| compound | symmetry | case | functional | conduction band minimum below the vacuum level [eV] |
|---|---|---|---|---|
| Sr2YInS5 | Cmc21 | (010) surface, ending in S over In, from the bulk band edges | r2SCAN meta-GGA | 4.12 |
| Sr2FeO3F | P4/nmm | (101) surface, ending in half a plane of Fe2O2 over OF, from the bulk band edges | HSE06 hybrid DFT | 1.30 |
| trigonal Ba3O2S (10-11) surface | #164 | terminated by half a layer of Ba over O, Ba and S, from the bulk band edges | HSE06 hybrid DFT | 0.89 |
| Ag2In2SeS3 | C2 | (110) surface, ending in Ag over S, from the bulk band edges | HSE06 hybrid DFT | 4.67 |
| monoclinic Rb2Mn3O4 (20-1) surface | #15 | terminated by O over MnO, from the bulk band edges | r2SCAN+U | 1.44 |
| rhombohedral Cu2NiMn3O8 (01-12) surface | #166 | terminated by half a layer of Cu over Mn2O4, from the bulk band edges | HSE06 hybrid DFT | 4.68 |
| Mg3BiSb | P3m1 | (0001) surface, ending in half a plane of Mg over Bi, from the bulk band edges | HSE06 hybrid DFT | 3.38 |
| triclinic CaZnFe(AsO4)2(O2) | #2 | (112) surface plane, terminated by half a layer of Ca over O, from the bulk band edges | r2SCAN+U | 7.06 |
| orthorhombic Zn2GaO2N (110) surface | #36 | terminated by ZnO over ZnO, from the bulk band edges | HSE06 hybrid DFT | 3.96 |
| monoclinic Ge4Te3Se (010) surface | #13 | terminated by Te over Se, from the bulk band edges | r2SCAN+rVV10 | 4.20 |
| monoclinic Sr2ZnAsN (10-1) surface | #11 | terminated by As over Sr, from the bulk band edges | HSE06 hybrid DFT | 2.11 |
| hexagonal LaSeF (10-10) surface | #194 | terminated by F (out of LaF) over La (out of LaF) and 2 Se, from the bulk band edges | HSE06 hybrid DFT | 2.93 |
| Cd4Te3S | Pmn21 | (100) surface, ending in Cd over 2 Te, from the bulk band edges | HSE06 hybrid DFT | 4.21 |
| Bi2OS2 | C2/m | (40-1) surface, ending in half a plane of Bi over S (out of OS), O (out of OS), half a plane of Bi and S, from the bulk band edges | r2SCAN+rVV10 | 3.35 |
| tetragonal CuN3 (100) surface | #141 | terminated by N over CuN, from the bulk band edges | r2SCAN+rVV10 | 3.88 |
| tetragonal Ba2ZnGe2OS6 (110) surface | #113 | terminated by half a layer of Zn over 2 S, from the bulk band edges | HSE06 hybrid DFT | 3.07 |